compound  case  theory  remark  result
Cu (111), bare  reaction Co(CO)3(NO) → Co(CO)2(NO)* + CO*, 0.88 nm² cell  rev-vdW-DF2//r2SCAN+rVV10  r2SCAN+rVV10 missed its lab check on barriers  activation barrier relative to the adsorbed state 0.06 eV; saddle-point energy relative to the isolated reactants -0.42 eV
H/Si(001)-(2×1) with unrebonded SB-type steps  reaction SiCl4(g) + H* → SiCl3* + HCl(g) (exchange with a surface group; the two bonds swap partners) at a surface Si atom at a step's edge, 4.73 nm² cell  ωB97M-V//r2SCAN+rVV10  not checked against measurements  Ea from the adsorbed state 2.81 eV; energy of the transition state above the separated reactants 2.43 eV; reverse barrier height with respect to the products in their adsorbed state 1.85 eV; energetic span δE, max(Ej − Ei) with state j after state i, desorption included 2.81 eV
OH-terminated α-cristobalite SiO2(101) with 4.9 OH nm⁻² as single silanols  reaction O-H* + SiMe3(NHSiMe3) → O-SiMe2(NHSiMe3)* + CH4 (first ligand exchange), 1.63 nm² cell  HSE06-D3(BJ)//r2SCAN+rVV10  r2SCAN+rVV10 missed its lab check on barriers  activation energy Ea measured from the adsorbed state 1.90 eV; ΔETS (vs. separated reactants) 0.88 eV; back-reaction barrier from the surface-bound products 3.30 eV; overall barrier height including desorption, max(Ej − Ei) over all states i and later states j 1.90 eV
otherwise hydrogen-terminated 4H-SiC(000-1) surface with steps one bilayer high  reaction H2(g) + Cl* → H* + HCl(g) (exchange with a surface group; the two bonds swap partners) at a surface Si atom at a step's edge, a neighbouring Si bears H, 2.62 nm² cell  ωB97M-V//r2SCAN+rVV10  not checked against measurements  Ea from the adsorbed state 2.68 eV; energy of the transition state above the separated reactants 2.63 eV; reverse barrier height with respect to the products in their adsorbed state 1.87 eV